{"formula": "C", "sg": "Fd-3m", "case": "Ge on C's site next to O on C's site, charge -2", "xc": "DFT-r2SCAN", "remark": "such values missed their lab check", "initial-state C 1s core-level binding energy shift relative to the pristine crystal for an atom 1.9 Å from the defect center [eV]": -1.62, "initial-state chemical shift of the C 1s binding energy with respect to the defect-free host, averaged over 2 atoms located 2.0 Å from the center of the defect [eV]": -4.20, "initial-state chemical shift of the C 1s binding energy with respect to the defect-free host, averaged over 2 atoms located 2.3 Å from the center of the defect [eV]": -2.92, "initial-state chemical shift of the C 1s binding energy with respect to the defect-free host, averaged over 2 atoms located 2.5 Å from the center of the defect [eV]": -1.76, "carbon 1s initial-state core-level shift (CLS) in binding energy with respect to the pristine crystal, for the one atom with the lower value among 2 inequivalent types 2.6 Å from the center of the defect [eV]": -2.91, "initial-state C 1s core-level binding energy shift relative to the pristine crystal for an atom 2.6 Å from the defect center (higher value of 2 inequivalent site types at that distance) [eV]": -1.80}
{"formula": "4H-SiC", "sg": "P63mc", "case": "O on C's site next to a vacancy of C, 4H polytype, charge 0, on the C site with 4 Si at 1.89 Å and the C site with 4 Si at 1.88 to 1.90 Å", "xc": "DFT-r2SCAN", "remark": "such values missed their lab check", "initial-state C 1s core-level binding energy shift relative to the pristine crystal for an atom 4.7 Å from the defect center [eV]": 0.12}